* tetragonal (P42/nmc) Hf0.5Zr0.5O2 with Mg on 6.25% of the cation sites and Nb on 12.5% of the cation sites, stress-free, one quasi-random Hf13Zr13Nb4Mg2O64 cell: HSE06 (remark: the same calculation in r2SCAN+rVV10 missed its lab check; the tetragonal cell is distorted, and is tetragonal only on average) tr(ε^S)/3 (static, relative) 32.1, smallest principal component of the clamped static dielectric tensor 19.2, middle principal static relative permittivity at fixed strain 31.9, highest principal component of the static clamped-strain permittivity 45.2
* the aqueous cleavage of the Si-H bond of SiH3-H by water (helped by NH3), 3 further explicit waters, etchant at 1 mol/L, associative path: ωB97M-V/SMD//B3LYP-D4 (remark: this method missed its lab check) reactant-complex free energy at 25 °C, referenced to the free reactants 26.8 kJ/mol, Gibbs free energy of the first transition state (Si-O bond formation and H transfer) relative to the separated reactants at 25 °C 75.7 kJ/mol, ΔG(INT1, adduct) at 25 °C relative to separated reactants 70.2 kJ/mol, ΔG(separated reactants → Int2) at 25 °C, with the bond cleaved and a new substituent on the central atom 81.7 kJ/mol, Gibbs energy ΔG of the post-reactive complex relative to the reactants at infinite separation (25 °C) -33.5 kJ/mol
* reaction Si3H8* → SiH3SiH2SiH2* + H* on Si-terminated PtSi(011) (axes b < a < c) precovered with 3.8 CH3 per nm², periodic surface cell of 1.58 square nanometres: RPBE//rev-vdW-DF2 (remark: the reactant is unbound in this method, so this means little) forward barrier Ea,fwd, referenced to the adsorbed reactant 0.72 eV
* amorphous In-Zn oxide (In:Zn = 1:5), O atom (bonded to 2 In and 2 Zn; 3.29 Å from the defect) at an O vacancy (charge 0; the missing O was bonded to 1 In and 3 Zn; nearest metals In at 2.1 Å, Zn at 2.2 Å, Zn at 2.5 Å, Zn at 2.7 Å and Zn at 3.1 Å): r2SCAN (remark: not checked against measurements; a learned potential made the glass; it may ionize in a larger cell; with the core hole its sign may differ) initial-state O 1s core-level shift (CLS) from the mean O binding energy in the defect-free film 0.35 eV, initial-state contribution to the O 1s binding energy shift, referenced to the same atom with no defect present 0.06 eV
* baddeleyite (zirconia), defect pair of a substitutional Y impurity at the Zr site and a substitutional Ta impurity at the Zr site, charge -1, spin 1/2, about C1 symmetry, nucleus: Y with 7 O at 2.18 to 2.37 Å, part of the defect, 3.34 Å from the atom with the most spin: HSE06 Voronoi spin population of the atom 0.000 electrons
* isolated H₂ molecule on an unsupported 1H-MoS₂ monolayer containing a vacancy of one Mo together with all six of its S neighbours, dissociatively chemisorbed: r2SCAN+rVV10 (remark: one such state, which may not be the lowest) total magnetic moment μ_tot (spin contribution) 4 μB
* cobalt disilicide in No. 225, (111) cleavage through a layer of substitutional F on Si sites, fluorite (C1) structure, 2.05 F atoms/nm², i.e. 1 per 4 primitive cells of the cleavage plane, no net charge in the cell, fracture between atomic planes separated by 1.53 Å, both surfaces terminated by Si: PBEsol on rescaled r2SCAN geometries (remark: not checked against measurements) change in rigid work of separation per F atom relative to the pure crystal -1.62 eV, peak cohesive stress in unrelaxed cleavage, approximated by the stress at r2SCAN's peak-stress opening 25.3 GPa, relative change in cohesive strength vs. the pure crystal (estimated at the r2SCAN peak-stress separation) -13.2 %
* wurtzite gallium nitride in No. 186, defect pair of a N monovacancy and a substitutional Sn impurity at the Ga site, minimum-energy configuration at every charge state: r2SCAN (remark: not checked against measurements) lowest eigenvalue of the elastic dipole tensor in charge state 0 (positive for lattice expansion) -1.6 eV, middle principal value of the elastic dipole tensor Pij at q = 0 (positive = expands the crystal) 2.5 eV, maximum eigenvalue of the elastic dipole tensor Pij for q = 0 (positive = expansive) 15.5 eV